formula & symmetry & system & method & result \\
\hline
Ba6AgO2 & C2/c & (100)-oriented surface & r2SCAN meta-GGA & vacuum work function 2.4 eV \\
RuB & P-6m2 & - & r2SCAN meta-GGA & modulus of rigidity 193 GPa; modulus of elasticity in tension 483 GPa \\